formula	symmetry	case	theory	mean surface energy [J/m²]	mean tensile surface stress averaged over directions [N/m]
Pd5CdP	P4/mmm	(100) surface, ending in Pd3P over Pd2Cd and, on the other side, ending in Pd2Cd over Pd3P	DFT-r2SCAN	1.48	1.9
TmNi4Au	F-43m	(111) surface, ending in Au over Ni and, on the other side, ending in 3 Ni over Tm	DFT-r2SCAN	1.90	1.0